the gas-phase dissociation MoCp2(OH)2 → MoCp2(OH) + OH by PBE0-D3(BJ)//ωB97X-D3(BJ) (remark: not checked against measurements) → ΔE_diss(0 K) 2.87 eV
vapor-phase elimination of atomic I from CF2I to give CF2 by ωB97M-V//ωB97X-D3(BJ) (remark: not checked against measurements) → ΔE_diss(0 K) 0.63 eV